compound  system  method  remark  result
orthorhombic antipolar polymorph of HfO2 with Pbca symmetry  in-plane lattice fixed to the polar phase's (101) plane at -1% biaxial strain, most stable orientation of this phase  r2SCAN+rVV10  -  average AIM (Bader) charge of Hf 2.73 e; average AIM (Bader) charge of O -1.36 e
the reaction Al(CH3CH(CH2)CH3)2Cl* → Al(CH3CH(CH2)CH3)Cl* + CH3CH(CH2)CH3* on Al-terminated γ-TiAl(110)  -  harmonic transition-state theory on r2SCAN+rVV10//rev-vdW-DF2  the same calculation in rev-vdW-DF2 missed its lab check on barriers; no saddle, as the path falls straight to the products; the slab's lower magnetic state isn't used  log10(kf/s⁻¹) at 200 °C 13.0; log10(kf/s⁻¹) at 300 °C 13.0; log10(kf/s⁻¹) at 400 °C 13.0; log10(k_rev/s⁻¹) at 300 °C, per site at unit coverages 11.9; log10 of the reaction probability per gas-surface collision at 300 °C 0.0
isolated neutral Be–In diatomic system  lowest potential curve found, separated-atom asymptote set to zero  scalar-relativistic LDA  not checked against measurements  pair interaction energy at an interatomic distance of 0.9 Å 60.75 eV; pair interaction energy at an interatomic distance of 1 Å 39.43 eV; pair interaction energy at an interatomic distance of 1.1 Å 26.29 eV; pair interaction energy at an interatomic distance of 1.2 Å 17.81 eV; pair interaction energy at an interatomic distance of 1.3 Å 12.11 eV; pair interaction energy at an interatomic distance of 1.4 Å 8.161 eV
a-TiO2 with a surface OH coverage of 4.1 per nm²  reaction MoCl5 → MoCl4* + Cl* at a full inhibitor layer of butanethiol (bound by BuSH + OH* → C4H9S* + H2O; 2.7 per nm²), less one molecule per cell,, surface cell area 1.46 nm², p = 10 Pa  transition-state theory on r2SCAN+rVV10  not checked against measurements; from a constrained structure, not a true saddle; one patch of a glass that a learned potential made; the product can fall back, so it assumes a further step that takes 1 s; the top may be a constrained point on the way into the layer; with estimated vibrations  log10(r_net / s⁻¹) per site at 250 °C, competing reactions neglected -2.1; log10(r_net / s⁻¹) per site at 400 °C, competing reactions neglected -3.0; log10(r_net / s⁻¹) per site at 550 °C, competing reactions neglected -5.0
aqueous [Fe(C3H2O4)(H2O)4]⁺/[Fe(C3H2O4)(H2O)4] redox couple  ligand, in any protonation state: malonate  r2SCAN-D4/SMD//B3LYP-D4 with 12 explicit outer waters  the method's mean absolute error on like measurements is 0.30 V  E°_red (vs. SHE) -0.07 V
4H-silicon carbide  H_C defect, 4H phase, k site of the C sublattice, net charge +1, with off-center relaxation of H  GGA-PBEsol  from a small supercell, whose images affect the defect strongly; rough, as an atom is too loosely held to be harmonic  longitudinal spring constant between hydrogen and its nearest silicon atom among the neighbors of its relaxed and initial positions 5.1 eV/Å²; H–Si stretching force constant for the 2nd nearest Si atom among the neighbors of H and of its initial site 0.5 eV/Å²; k_stretch(H–C) for the 2 nearest C neighbouring H or its starting site 2.3 eV/Å²; k_stretch(H–Si) for the 3rd–4th closest Si to H among those adjacent to it or to its initial site 0.7 eV/Å²
SrO/BaO superlattice (rock salt, (001) orientation)  2/2 periodicity in cation planes, stress-free P4/nmm structure, pseudocubic frame with a ≤ b  DFT-LDA  not checked against measurements  lattice constant a 5.261 Å; cell parameter along the b axis 5.261 Å; unit-cell edge length c 5.283 Å; V per formula unit 36.55 Å3
amorphous In-Zn mixed oxide with a molar In-to-Zn ratio of 1:5  O atom (neighbours Zn at 1.89 Å (which has 3 O), Zn at 1.94 Å (3 O), Zn at 1.99 Å (4 O), In at 2.23 Å (6 O); 3.45 Å from the defect) at an O vacancy (charge +2; the missing O was bonded to 4 Zn; nearest metals Zn at 2.1 Å, Zn at 2.5 Å, Zn at 2.6 Å, Zn at 2.7 Å and Zn at 3.7 Å)  r²SCAN  such values missed their lab check; a learned potential made the glass; includes a lasting rearrangement of the glass  C_Q (e²qQ/h) of ¹⁷O 2.71 MHz; EFG asymmetry parameter η 0.36
sinoite (disilicon dinitride oxide)  Fe_Si defect, spin-5/2 center with charge -1 and roughly C1 symmetry  DD-PBE0 on HSE06 geometries  -  integrated spin density summed over all Fe sites 4.21 electrons; integrated spin density summed over all N sites 0.51 electrons; integrated spin density summed over all O sites 0.18 electrons; integrated spin density summed over all Si sites 0.10 electrons
amorphous InGaZnO4 (cooled at 3 K/ps)  O atom (bonded to 3 In at 2.05 to 2.17 Å), defect-free, quenched sample 1  LAK on r2SCAN geometries  such values missed their lab check; a learned potential made the glass  C_Q (e²qQ/h) of ¹⁷O 4.41 MHz
hydrogen-doped SnO2 (P42/mnm) with [H_O] = 8.6×10²⁰ cm⁻³ (1.56% of that sublattice)  periodically doped with neutral impurities, r2SCAN cell parameters from before doping, excluding SOC  HSE06 on r2SCAN geometries  not checked against measurements; the Fermi level is uncertain  EF − EC 0.973 eV
first intermediate on the reaction path for Si–O cleavage by HF2⁻(aq) in SiO2 modeled as the SiF3-OSiH3 cluster  3 further explicit waters, etchant at 1 mol/L, associative path; at this point: adduct  ωB97M-V/SMD//B3LYP-D4  -  Wiberg index of the scissile Si–O bond to the leaving group 0.67; IAO charge on the central Si atom 2.05 e; charge of the departing O atom in the intrinsic atomic orbital basis -1.01 e
isolated neutral P–Cu diatomic system  head-on impact, CM-frame energies, lowest electronic state obtained  scalar-relativistic LDA  not checked against measurements  minimum interatomic separation R_min in a collision at 1000 eV 0.4693 Å; minimum interatomic separation R_min in a collision at 3000 eV 0.3149 Å
interstitial H in a W(001)/orthorhombic Hf0.5Zr0.5O2/W(001) stack  1.4 Å from the outermost atomic plane of the electrode at interface 1, 7.5×10¹³ cm⁻²  GGA-PBEsol  one site in one model; not checked against measurements  formation energy with EF at the electrode Fermi level, relative to H2 molecules -0.78 eV
amorphous SiO2 surface at a coverage of 4.1 OH per nm²  C atom (in a molecule with no bond to the surface; bonded to 3 H and Hf) of intact adsorbed Hf(MeCp)2Me(OMe), adsorbed at a surface density of 0.69 × 10¹⁴ per cm²  r2SCAN ΔSCF on r2SCAN+rVV10 geometries  its lab check passed, but had no case like this; one small patch, and a learned potential made the glass; the surface is metastable, as it has a lower form  C 1s binding energy (referenced to the vacuum level of the adsorbate-free surface, calibrated to one measured line) 288.55 eV
diffusion of the Al self-interstitial along the Σ5 (310)[001] symmetric tilt grain boundary in L12 Al3Sc  -  RPBE  not checked against measurements  migration barrier Em, [001] direction 0.02 eV
Ti-doped tetragonal HfO2 (P42/nmc) with 12.5% of the cation sites substituted  stress-free, Hf28Ti4O64 SQS supercell, one configuration  r2SCAN+rVV10  this method missed its lab check; the tetragonal cell is distorted, and is tetragonal only on average; the cell is held, and may deform if free; linear only in small fields; the atoms moved further after the cell was relaxed, which leaves some stress  tr(ε^S)/3 (static, relative) 49.9; lowest principal clamped static permittivity ε^S 18.8; intermediate principal component of the static permittivity tensor (clamped) 56.2; largest principal static relative permittivity ε^S 74.8
the gas-phase dissociative electron attachment e⁻ + WCl5(OMe2) → WCl4(OMe2)⁻ + Cl  -  PBE0-D3(BJ)//ωB97X-D3(BJ)  not checked against measurements  thermodynamic threshold energy at 0 K 0.90 eV
amorphous oxide with a metal composition of In:Ga:Zn = 1:4:1  O atom (bonded to 2 Ga and 1 Zn at 1.84 to 2.06 Å), quenched structure 1, no defects  r²SCAN  such values missed their lab check; a learned potential made the glass  C_Q (e²qQ/h) of ¹⁷O 6.03 MHz; EFG asymmetry parameter η 0.36
homogeneous gas-phase silylation step SiH3N(CH3)2 + SiH4 → Si2H6 + HN(CH3)2  -  r2SCAN-D4//ωB97X-D3(BJ)  not checked against measurements  activation enthalpy at 298 K relative to the separated reactants on the singlet surface 159.4 kJ/mol
the reaction Ru(EtCp)(dmpd)* + O* → Ru(cyclo[C(CH2CH3)CCHCHCH])(dmpd)* + OH* on Ru(10-15)  dmpd: 2,4-dimethylpentadienyl  RPBE//rev-vdW-DF2  this method puts whole depositions too far uphill  ΔEr (each adsorbed species calculated separately) -0.46 eV
SiHOC(CH3)(CHC(CH3)(O))* on Si-terminated CoSi2(111)  -  rev-vdW-DF2  -  d_max(C-O) within the adsorbate 1.45 Å; intra-adsorbate O–Si bond length 1.66 Å; intra-adsorbate Si–H bond length 1.49 Å
rearranged form of bare β-Ga2O3(010), after replacing 5.1 O per nm² by 2 F each  removal of one surface atom as GaF3(g), 1.37 nm² cell  rev-vdW-DF2//r2SCAN+rVV10  not checked against measurements; a rebuilt layer, which a real surface needn't reach; an upper bound  energy cost of removal at the easiest site found, with any ligands abstracted from the surface 3.89 eV
gas-phase dissociative ionization e⁻ + Al(tBu)2 → Al(tBu) + tBu⁺ + 2 e⁻  -  CCSD(T)//ωB97X-D3(BJ)  not checked against measurements  thermodynamic threshold energy at 0 K 8.17 eV
interstitial C near the interface of SiO2 on 4H-SiC(11-20)  2.2 Å into the amorphous SiO2 from interface 1, bonded to 1 O + 1 Si at charge +2, bonded to 1 O + 2 Si at charge -2  HISS  one site in one model; includes a wider rearrangement of the stack; not converged with the cell's size; the same calculation in HSE06 missed its lab check  Hubbard U of the defect level, U_eff, with q = -1 as the middle charge state 1.04 eV
amorphous In-Ga-Zn oxide (In:Ga:Zn = 2:2:1)  O atom (bonded to 4 In; 3.04 Å from the defect) at interstitial H (charge +1; as a hydroxyl; nearest metals Ga at 2.5 Å, Ga at 2.5 Å, In at 2.6 Å, Ga at 2.7 Å and In at 3.1 Å)  r²SCAN  not checked against measurements; a learned potential made the glass; without the cell's charged background, about 0.2 eV higher per unit of positive charge; with the core hole its sign may differ  O 1s binding energy shift without final-state effects, relative to the O average in the defect-free film 0.22 eV; initial-state O 1s core-level shift (CLS) from the same atom's binding energy in the pristine structure 0.02 eV
adsorbed HF on an isolated S-deficient MoS2 monolayer, one out of every 16 upper-face S atoms being absent  intact molecule, surface coverage 0.72 nm^-2  r2SCAN+rVV10  -  net Bader charge of the adsorbate -0.07 e; adsorption-induced change in vacuum level, ΔE_vac 0.32 eV
N_O defect in a-In-Ga-Zn-O with a cation ratio of In:Ga:Zn = 2:3:1  net charge 0, bond distances: N-Ga 1.87 Å, N-In 2.11/2.23 Å  r²SCAN  a learned potential made the glass  Bader charge q_Bader of that N -1.16 e
Cl on O's site in amorphous In2O3  at an O site originally bonded to In at 2.12 Å, In at 2.15 Å, In at 2.17 Å, In at 2.47 Å, Fermi level at the conduction band minimum, against ½Cl2 and ½O2  HSE  a learned potential made the glass; not checked against measurements; one site in one model  formation energy in charge state +1 1.03 eV
Gd-substituted polar orthorhombic Hf0.5Zr0.5O2 with Gd on 6.25% of cation sites and 1.56% of the O sites vacant to compensate it  stress-free, Hf15Zr15Gd2O63 SQS supercell, one configuration  DFT-LDA  -  tr(ε^S)/3 (static, relative) 23.0; static relative permittivity εr along the long axis a at constant strain 20.1; strain-clamped static dielectric constant εbb 24.6; εcc(0) at fixed strain, c being the polar axis 24.4
an O vacancy near the interface of HfO2/SiO2 on Si(110)  1.0 Å into the amorphous SiO2 from interface 2, the first interface of SiO2 with HfO2, at a site bonded to 2 Hf + 1 Si  TASK  one site in one model; one charge is only metastable; the same calculation in HSE06 missed its lab check  (+1/0) charge transition level above the Si VBM -0.70 eV
aqueous half-reaction [CrO2F3]⁻ + H2O + 3 H⁺ + 3 e⁻ ⇌ [CrF3(OH)(H2O)2]⁻  -  ωB97M-V/SMD//B3LYP-D4 with no outer waters  this method missed its lab check; the method's mean absolute error on like measurements is 0.49 V  E°_red (vs. SHE) 1.69 V